First-principles data

Ru (space group P63/mmc), adsorbed atomic N on the (0001) surface, unreconstructed, with the B step (close-packed, with a triangular microfacet), on the vicinal (01-19) surface with terraces 10.5 Å wide on average, between A and B steps in turn, one N per 8.1 Å of step, with N at the step, bonded to 1 Ru of the step's edge; PBEsol; z − z(unrelaxed step edge): 1.49 Å; in-plane offset Δx from the unrelaxed step edge in the step-down direction: 0.84 Å; closest N-Ru contact: 1.64 Å
reaction 2 Ni(iPr-dad)2(g) + SiCl4(g) → Ni2Si(s) + 4 CH3CN(g) + 10 C2H4(g) + 4 HCN(g) + 2 H2(g) + 4 HCl(g), iPr-dad: 1,4-diisopropyl-1,4-diazabutadiene; ωB97M-V with measured sublimation enthalpies and rev-vdW-DF2's formation energy of the solid (remark: this method missed its lab check); ΔrH(298 K): 15.44 eV
a-InGaZnO4 (cooling rate 270 K/ps), O atom (bonded to 2 Ga and 1 Zn; 3.89 Å from the defect) at an O vacancy holding two H (charge 0; as two H on metals; the missing O was bonded to 2 In, 1 Ga and 1 Zn; nearest metals Ga at 1.8 Å, In at 2.2 Å, In at 2.3 Å, Zn at 2.3 Å and In at 3.6 Å); r2SCAN (remark: such values missed their lab check; a learned potential made the glass); ¹⁷O NMR quadrupolar coupling parameter C_Q: 5.69 MHz; asymmetry ηQ of the quadrupole coupling tensor: 0.40
gas-phase dissociative ionization e⁻ + NEtMe → MeN=CH2⁺ + CH3 + 2 e⁻, parent molecule: ethylmethylaminyl radical; PBE0-D3(BJ)//ωB97X-D3(BJ) (remark: not checked against measurements); thermodynamic energy threshold E_thr at 0 K: 10.00 eV
adsorbate-free Si(100) with buckled Si-Si dimers in a p(2×2) arrangement, O atom (in C3H9OSi; bonded to Si, and to Si of the surface) of reacted SiMe3(OMe) (split into C3H9OSi (on Si) and CH3 (on Si)), coverage = 0.85/nm2; PBEsol ΔSCF on r2SCAN+rVV10 geometries (remark: not checked against measurements; other products may be lower); core-level O 1s binding-energy shift (relative to O bonded to C and Si in gaseous SiMe3(OMe)): -1.32 eV
am-Ga2O3, Ga atom (bonded to 5 O; to 6 O without the defect; 2.22 Å from the defect) at an O vacancy holding one H (charge +1; as H on metal; the missing O was bonded to 4 Ga; nearest metals Ga at 1.8 Å, Ga at 2.1 Å, Ga at 2.2 Å, Ga at 2.3 Å and Ga at 3.4 Å); HSE06 on r2SCAN geometries (remark: such values missed their lab check; a learned potential made the glass); C_Q(⁷¹Ga): -18.3 MHz
zinc-blende GaSb (space group F-43m), Mg_i; HSE06 (remark: a lower state may be missing; a further charge may be stable; this method missed its lab check); most positive thermodynamically stable charge state: 2 e; lowest value of q among the stable charge states: 0.00 e
amorphous SiO2 with 4.1 F per nm², ligand transfer F* + SiHCl(CH3)2 → Cl* + SiHF(CH3)2, which hands Cl to a top Si atom (originally bonded to 3 O and 1 F), 1.45 nm² cell; RPBE//r2SCAN+rVV10 (remark: r2SCAN+rVV10 missed its lab check on barriers; one patch of a glass that a learned potential made); activation energy Ea, referenced to the adsorbed state: 1.71 eV; energy of the transition state relative to the isolated reactants: 2.20 eV; reverse reaction barrier with the products still adsorbed: 1.13 eV; overall barrier including desorption (largest rise from any state to a later one): 2.20 eV
reaction Ir(CH2CHCHCH2)Cp(g) + 9 HCOOH(g) → Ir(s) + 18 CO(g) + 29/2 H2(g); CCSD(T) with measured sublimation enthalpies; ΔrH(298 K): 11.63 eV
gaseous Co(MeCp)2⁻, triplet, anion of: bis(methylcyclopentadienyl)cobalt; ωB97X-D3(BJ); Co Hirshfeld charge: 0.09 e; Hirshfeld charge on each methylcyclopentadienyl ligand: -0.54 e; Hirshfeld spin on Co: 1.77; Hirshfeld spin population on each methylcyclopentadienyl ligand: 0.11
SiH3SiHSiH3(a) → SiH3SiH(a) + SiH3(a) at the Si-terminated CoSi2(111) surface; RPBE//rev-vdW-DF2 (remark: not checked against measurements; a bond is so stretched that an adsorbate may be little more than its pieces); energy change of the surface reaction, each species adsorbed on its own: -0.31 eV
the gas-phase dissociation GeMeEt⁻ → GeMe + C2H5⁻; ωB97M-V//ωB97X-D3(BJ) (remark: not checked against measurements); fragmentation energy at 0 K: 3.31 eV
ZrO2 (space group P42/nmc), Be on Zr's site; r2SCAN (remark: the spin is unsure); unpaired-spin count for q = +4: 2; unpaired-spin count for q = +3: 1; unpaired-spin count for q = +2: 0.0; unpaired-spin count for q = -2: 0.0
monoclinic HfO2 (space group P21/c), Hg on Hf's site, net spin 1 μB at charge -3 and 0 μB at charge -4, in a metastable form at charge -4; r2SCAN (remark: one charge is never the lowest (negative U); such values missed their lab check); Franck–Condon relaxation energy in charge state -3 after a vertical transition from charge state -4: 1.79 eV
clean W(110) surface, reaction WCl5 → WCl4* + Cl* at a full inhibitor layer of bis(dimethylamino)dimethylsilane (bound by SiMe2(NMe2)2 → SiC4H12N* + C2H6N*; 1.3 per nm²), 1.48 nm² supercell; r2SCAN+rVV10 (remark: not checked against measurements); reaction energy from the separated reactants to the adsorbed products: -3.85 eV
amorphous InGaO_x (In/Ga = 1/1), O atom (bonded to 2 In and 1 Ga; 3.98 Å from the defect) at interstitial H (charge +1; as a hydroxyl; nearest metals Ga at 2.5 Å, Ga at 2.6 Å, In at 2.7 Å, In at 3.0 Å and In at 3.0 Å); HSE06 on r2SCAN geometries (remark: such values missed their lab check; a learned potential made the glass); ¹⁷O NMR quadrupolar coupling parameter C_Q: 4.94 MHz
2H-AlN, Ge_Al, charge 0, spin 1/2, about Cs symmetry, nucleus: Al with 4 N at 1.89 to 1.90 Å, 5.2 Å from the atom with the most spin; PBEsol on HSE06 geometries (remark: this charge is never the stable one; rough, as it's sensitive to the k-mesh; the isotropic part lacks core polarization); a_iso(²⁷Al): 11.1 MHz; b(²⁷Al) = (A∥ − A_iso)/2: 0.17 MHz
elementary step Ti(NH3)Cl4* → TiCl4* + NH3* on TiN(100) with mixed N/Ti termination; harmonic transition-state theory on RPBE//rev-vdW-DF2 (remark: a lower minimum than the products' lies just after the saddle; only an estimate, as no saddle converged); log10 of the reverse rate constant in s⁻¹ at 300 °C, per site at unit coverages: 11.2
am-In2O3, In atom (bonded to 7 O; to 6 O without the defect; 3.34 Å from the defect) at an O vacancy holding two H (charge 0; as two H on metals; the missing O was bonded to 4 In; nearest metals In at 2.1 Å, In at 2.4 Å, In at 2.7 Å, In at 2.8 Å and In at 3.5 Å); r2SCAN (remark: such values missed their lab check, which had only other elements; a learned potential made the glass; includes a lasting rearrangement of the glass); nuclear quadrupole interaction constant C_Q(¹¹⁵In): -233 MHz; asymmetry ηQ of the quadrupole coupling tensor: 0.87
the gas-phase dissociative electron attachment e⁻ + Ti(SiMe3)Cl3 → TiCl3⁻ + SiMe3; PBE0-D3(BJ)//ωB97X-D3(BJ) (remark: not checked against measurements); thermodynamic energy threshold E_thr at 0 K: -0.21 eV
gaseous MgCp2, name: bis(cyclopentadienyl)magnesium; ωB97X-D3(BJ); zero-point energy: 4.599 eV
beta-Si3N4, Ag_Si, M_tot = 1 μ_B at q = -2, M_tot = 0 μ_B at q = -3; r2SCAN + one-dimensional multiphonon theory with HSE06 coupling (remark: from an extrapolated curve; other routes probably dominate; such values missed their lab check badly, and real capture can be far faster); hole capture cross section by direct multiphonon emission at 300 K for the defect in charge state -3: 9.7e-23 cm²
amorphous phase of In-Ga-Zn-O with 1:1:2 cation stoichiometry, O atom (neighbours Ga at 1.79 Å (which has 4 O), Zn at 1.86 Å (4 O), Zn at 1.95 Å (3 O); 2.41 Å from the defect) at an O vacancy holding two H (charge 0; as two H on metals; the missing O was bonded to 1 In, 1 Ga and 2 Zn; nearest metals In at 1.9 Å, Zn at 2.4 Å, Zn at 2.4 Å, Ga at 2.7 Å and Zn at 3.4 Å); r2SCAN (remark: such values missed their lab check; a learned potential made the glass; includes a lasting rearrangement of the glass); ¹⁷O NMR quadrupolar coupling parameter C_Q: 5.32 MHz; asymmetry ηQ of the quadrupole coupling tensor: 0.47
amorphous In-Ga-Zn oxide (In:Ga:Zn = 1:3:6), O atom (bonded to 1 In, 1 Ga and 1 Zn; to 1 In and 2 Zn without the defect; 2.78 Å from the defect) at an O vacancy holding one H (charge +1; as H on metal; the missing O was bonded to 1 In, 2 Ga and 1 Zn; nearest metals Ga at 1.8 Å, Zn at 1.9 Å, In at 2.6 Å, Ga at 2.9 Å and Ga at 3.3 Å); r2SCAN (remark: such values missed their lab check; a learned potential made the glass; includes a lasting rearrangement of the glass); ¹⁷O NMR quadrupolar coupling parameter C_Q: 5.43 MHz; asymmetry ηQ of the quadrupole coupling tensor: 0.20